Calculated properties

crystal	space group	functional	shear modulus [GPa]	Young's modulus [GPa]	ν	ρ [g/cm³]	inverse volume compressibility [GPa]	universal anisotropy factor AU
KCuHfF7	Cmcm	DFT (r2SCAN)	24.7	65.3	0.32	5.19	56.9	2.1